GeSeTe (P2₁/m, monoclinic) by LDA -> volume 25 Å³ per atom
Y₄Po₃Te (Pm3̄m, cubic) by optB88-vdW -> volume 31 Å³ per atom